Simulation summary

When Nb5O2 in I4/mmm, tetragonal is calculated with HSE06+D3(BJ), the elastic stiffness coefficient c33 is 450.7 GPa, the elastic stiffness coefficient c44 is 45.33 GPa and the VRH Poisson's ratio is 0.355. We ran GGA-PBEsol on Ba2PbS3 in P-3m1, trigonal and found that its elastic stiffness coefficient c33 is 73.35 GPa, its elastic stiffness coefficient c44 is 38.72 GPa, its VRH Poisson's ratio is 0.279, its isotropic aggregate V_P is 3.989 km s⁻¹, its aggregate shear-wave velocity V_S is 2.209 km s⁻¹ and its elastic-constant Debye temperature T_D is 236.7 K. When SrAgPb in P-62m, hexagonal is calculated with r2SCAN meta-GGA, the elastic stiffness coefficient c33 is 57.60 GPa, the elastic stiffness coefficient c44 is 22.84 GPa, the VRH Poisson's ratio is 0.290, the isotropic aggregate V_P is 2.953 km s⁻¹, the aggregate shear-wave velocity V_S is 1.607 km s⁻¹ and the elastic-constant Debye temperature T_D is 175.2 K. When SbIr7 in Fm-3m, cubic is calculated with r2SCAN meta-GGA, the elastic stiffness coefficient c33 is 511.6 GPa, the elastic stiffness coefficient c44 is 209.3 GPa, the maximum zone-centre phonon frequency ω_max of the modelled cell is 202.5 cm⁻¹, the VRH Poisson's ratio is 0.271, the isotropic aggregate V_P is 5.241 km s⁻¹ and the aggregate shear-wave velocity V_S is 2.937 km s⁻¹. When Ba3CaS4 in P4/mmm, tetragonal (fixed Ba3CaSe4 cell) is calculated with GGA-PBEsol, the elastic stiffness coefficient c33 is 57.97 GPa, the elastic stiffness coefficient c44 is 20.81 GPa, the VRH Poisson's ratio is 0.195, the isotropic aggregate V_P is 3.981 km s⁻¹, the aggregate shear-wave velocity V_S is 2.451 km s⁻¹ and the elastic-constant Debye temperature T_D is 250.9 K. We ran HSE06 hybrid DFT on YTiNbIr2 in I-4m2 and found that its elastic stiffness coefficient c33 is 252.6 GPa, its elastic stiffness coefficient c44 is 43.72 GPa, its VRH Poisson's ratio is 0.358, its isotropic aggregate V_P is 4.852 km s⁻¹, its aggregate shear-wave velocity V_S is 2.280 km s⁻¹ and its elastic-constant Debye temperature T_D is 283.2 K. We ran r2SCAN meta-GGA on Os4Pt5 in I4/mmm, tetragonal and found that its elastic stiffness coefficient c33 is 521.2 GPa, its elastic stiffness coefficient c44 is 178.1 GPa, its VRH Poisson's ratio is 0.294, its isotropic aggregate V_P is 4.923 km s⁻¹, its aggregate shear-wave velocity V_S is 2.659 km s⁻¹ and its elastic-constant Debye temperature T_D is 360.4 K. We ran GGA-PBEsol on Sc4AuCu2Ga in R-3m, rhombohedral and found that its elastic stiffness coefficient c33 is 180.8 GPa, its elastic stiffness coefficient c44 is 38.81 GPa, its VRH Poisson's ratio is 0.314, its isotropic aggregate V_P is 4.826 km s⁻¹, its aggregate shear-wave velocity V_S is 2.512 km s⁻¹ and its elastic-constant Debye temperature T_D is 321.7 K. We ran r2SCAN meta-GGA on Ba3Nb2TiO9 in P-3m1 and found that its elastic stiffness coefficient c33 is 315.1 GPa, its elastic stiffness coefficient c44 is 107.4 GPa, its VRH Poisson's ratio is 0.256, its isotropic aggregate V_P is 7.011 km s⁻¹, its aggregate shear-wave velocity V_S is 4.017 km s⁻¹ and its elastic-constant Debye temperature T_D is 558.7 K. We ran GGA-PBEsol on Ti3TaMg2C2 in P3m1 and found that its elastic stiffness coefficient c33 is 185.3 GPa, its elastic stiffness coefficient c44 is 31.52 GPa, its VRH Poisson's ratio is 0.278, its isotropic aggregate V_P is 5.871 km s⁻¹, its aggregate shear-wave velocity V_S is 3.255 km s⁻¹ and its elastic-constant Debye temperature T_D is 436.0 K. We ran GGA-PBEsol on Nb8Al in I4/mmm (on the lattice of Nb8In) and found that its elastic stiffness coefficient c33 is 220.9 GPa, its elastic stiffness coefficient c44 is 39.09 GPa and its VRH Poisson's ratio is 0.409. When Sc4PtAg2Ga in R-3m, rhombohedral is calculated with GGA-PBEsol, the elastic stiffness coefficient c33 is 185.3 GPa, the elastic stiffness coefficient c44 is 35.34 GPa, the VRH Poisson's ratio is 0.337, the isotropic aggregate V_P is 4.563 km s⁻¹, the aggregate shear-wave velocity V_S is 2.261 km s⁻¹ and the elastic-constant Debye temperature T_D is 285.7 K. When AgCdCO3H in P-6m2, hexagonal is calculated with GGA-PBEsol, the elastic stiffness coefficient c33 is 129.1 GPa, the elastic stiffness coefficient c44 is 5.60 GPa, the VRH Poisson's ratio is 0.433, the isotropic aggregate V_P is 4.179 km s⁻¹, the aggregate shear-wave velocity V_S is 1.433 km s⁻¹ and the elastic-constant Debye temperature T_D is 212.3 K. When Mg3BeN2O in P4/mmm is calculated with GGA-PBEsol, the elastic stiffness coefficient c33 is 321.4 GPa, the elastic stiffness coefficient c44 is 43.42 GPa, the VRH Poisson's ratio is 0.267, the isotropic aggregate V_P is 8.816 km s⁻¹, the aggregate shear-wave velocity V_S is 4.973 km s⁻¹ and the elastic-constant Debye temperature T_D is 758.4 K. When KTlBr2 in R-3m, rhombohedral (fixed KTlI2 cell) is calculated with DFT-LDA, the elastic stiffness coefficient c33 is 17.56 GPa, the elastic stiffness coefficient c44 is 7.75 GPa, the VRH Poisson's ratio is 0.214, the isotropic aggregate V_P is 2.071 km s⁻¹, the aggregate shear-wave velocity V_S is 1.249 km s⁻¹ and the elastic-constant Debye temperature T_D is 120.8 K. When LaRhSiP in P4/nmm is calculated with HSE06 hybrid DFT, the elastic stiffness coefficient c33 is 175.5 GPa, the elastic stiffness coefficient c44 is 43.67 GPa, the VRH Poisson's ratio is 0.259, the isotropic aggregate V_P is 5.505 km s⁻¹, the aggregate shear-wave velocity V_S is 3.139 km s⁻¹ and the elastic-constant Debye temperature T_D is 384.4 K. We ran HSE06 hybrid DFT on Nb2NiAl3 in R-3m and found that its elastic stiffness coefficient c33 is 341.2 GPa, its elastic stiffness coefficient c44 is 117.0 GPa, its VRH Poisson's ratio is 0.218, its isotropic aggregate V_P is 7.337 km s⁻¹, its aggregate shear-wave velocity V_S is 4.408 km s⁻¹ and its elastic-constant Debye temperature T_D is 592.1 K. When Zr4NbC4 in I4/m, tetragonal is calculated with HSE12s, the elastic stiffness coefficient c33 is 351.2 GPa, the elastic stiffness coefficient c44 is 109.6 GPa, the VRH Poisson's ratio is 0.243, the isotropic aggregate V_P is 7.513 km s⁻¹, the aggregate shear-wave velocity V_S is 4.378 km s⁻¹ and the elastic-constant Debye temperature T_D is 601.7 K. When MgZrCd in P4/nmm, tetragonal is calculated with r2SCAN meta-GGA, the elastic stiffness coefficient c33 is 84.04 GPa, the elastic stiffness coefficient c44 is 59.33 GPa and the isotropic aggregate V_P is 4.453 km s⁻¹. We ran LDA+U on LiNiO6I in P312, trigonal and found that its elastic stiffness coefficient c33 is 97.92 GPa, its elastic stiffness coefficient c44 is 21.38 GPa and its VRH Poisson's ratio is 0.288. We ran r2SCAN meta-GGA on Nb4Ga3 in P6/mmm, hexagonal and found that its elastic stiffness coefficient c33 is 344.6 GPa, its elastic stiffness coefficient c44 is 87.69 GPa, its VRH Poisson's ratio is 0.302, its isotropic aggregate V_P is 5.719 km s⁻¹, its aggregate shear-wave velocity V_S is 3.043 km s⁻¹ and its elastic-constant Debye temperature T_D is 398.5 K. When BaBiPO6 in P312 is calculated with GGA-PBEsol, the elastic stiffness coefficient c33 is 121.0 GPa, the elastic stiffness coefficient c44 is 35.43 GPa, the VRH Poisson's ratio is 0.320, the isotropic aggregate V_P is 5.082 km s⁻¹, the aggregate shear-wave velocity V_S is 2.615 km s⁻¹ and the elastic-constant Debye temperature T_D is 357.3 K. We ran GGA-PBEsol on CdSc2CSn in P4/mmm, tetragonal and found that its elastic stiffness coefficient c33 is 176.7 GPa, its elastic stiffness coefficient c44 is 57.17 GPa, its VRH Poisson's ratio is 0.234, its isotropic aggregate V_P is 5.540 km s⁻¹, its aggregate shear-wave velocity V_S is 3.264 km s⁻¹ and its elastic-constant Debye temperature T_D is 409.3 K. We ran r2SCAN meta-GGA on HfTiNi2Ge4 in P4mm, tetragonal and found that its elastic stiffness coefficient c33 is 192.7 GPa, its elastic stiffness coefficient c44 is 92.09 GPa, its VRH Poisson's ratio is 0.266, its isotropic aggregate V_P is 5.157 km s⁻¹, its aggregate shear-wave velocity V_S is 2.911 km s⁻¹ and its elastic-constant Debye temperature T_D is 389.7 K. We ran HSE06 hybrid DFT on HfOs4Zn2Ge in P4/mmm, tetragonal and found that its elastic stiffness coefficient c33 is 351.5 GPa, its elastic stiffness coefficient c44 is 146.4 GPa, its VRH Poisson's ratio is 0.304, its isotropic aggregate V_P is 4.896 km s⁻¹, its aggregate shear-wave velocity V_S is 2.598 km s⁻¹ and its elastic-constant Debye temperature T_D is 354.5 K. When BaCaBi in P4/nmm, tetragonal is calculated with r2SCAN meta-GGA, the elastic stiffness coefficient c33 is 43.93 GPa, the elastic stiffness coefficient c44 is 6.51 GPa, the VRH Poisson's ratio is 0.291, the isotropic aggregate V_P is 2.763 km s⁻¹, the aggregate shear-wave velocity V_S is 1.499 km s⁻¹ and the elastic-constant Debye temperature T_D is 146.4 K. When GeS2 in P42/nmc is calculated with r²SCAN+D3(BJ), the elastic stiffness coefficient c33 is 27.82 GPa, the elastic stiffness coefficient c44 is 11.97 GPa and the VRH Poisson's ratio is 0.261. We ran GGA-PBEsol on NiCo3Al4 in P4/mmm, tetragonal and found that its elastic stiffness coefficient c33 is 212.3 GPa, its elastic stiffness coefficient c44 is 146.3 GPa, its VRH Poisson's ratio is 0.293, its isotropic aggregate V_P is 7.010 km s⁻¹, its aggregate shear-wave velocity V_S is 3.795 km s⁻¹ and its elastic-constant Debye temperature T_D is 560.5 K. When Ca2Ni3CuGaSi in P3m1, trigonal is calculated with r2SCAN meta-GGA, the elastic stiffness coefficient c33 is 112.1 GPa, the elastic stiffness coefficient c44 is 18.86 GPa, the VRH Poisson's ratio is 0.286, the isotropic aggregate V_P is 5.130 km s⁻¹, the aggregate shear-wave velocity V_S is 2.808 km s⁻¹ and the elastic-constant Debye temperature T_D is 359.0 K. When SrMnTeO6 in P312, trigonal is calculated with GGA-PBEsol, the elastic stiffness coefficient c33 is 121.1 GPa, the elastic stiffness coefficient c44 is 43.16 GPa, the highest spin moment of any atom is 2.491 Bohr magnetons, the VRH Poisson's ratio is 0.294, the isotropic aggregate V_P is 5.857 km s⁻¹ and the aggregate shear-wave velocity V_S is 3.161 km s⁻¹. We ran r2SCAN meta-GGA on BeAg2SnS4 in I-42m, tetragonal and found that its elastic stiffness coefficient c33 is 101.4 GPa, its elastic stiffness coefficient c44 is 26.00 GPa, its VRH Poisson's ratio is 0.351, its isotropic aggregate V_P is 4.556 km s⁻¹, its aggregate shear-wave velocity V_S is 2.183 km s⁻¹ and its elastic-constant Debye temperature T_D is 264.4 K. When Pt5AgSi in P4/mmm, tetragonal is calculated with GGA-PBEsol, the elastic stiffness coefficient c33 is 304.1 GPa, the elastic stiffness coefficient c44 is 69.99 GPa, the VRH Poisson's ratio is 0.363, the isotropic aggregate V_P is 4.344 km s⁻¹, the aggregate shear-wave velocity V_S is 2.012 km s⁻¹ and the elastic-constant Debye temperature T_D is 271.5 K.